Computed values

| Compound | Space group | System | Method | Calculated energy band gap [eV] |
|---|---|---|---|---|
| HfTiNb$_{2}$Ge$_{2}$ | I4mm | - | mBEEF | 0.00 |
| (11-20)-oriented Au$_{4}$In$_{2}$Sb surface | R-3m | slab thickness = 3.6 Å | r²SCAN | 0.00 |
| HfPd$_{4}$Zn$_{5}$ | P4/mmm | - | HISS | 0.00 |
| Lu3ScGe4 | Cm | - | PBEsol | 0.00 |